Calculated properties

Ti3O5F (space group P4/mmm), wavelength: 633, thickness: 10 by PBEsol, from the optical spectrum → intraband plasma frequency 3.54 eV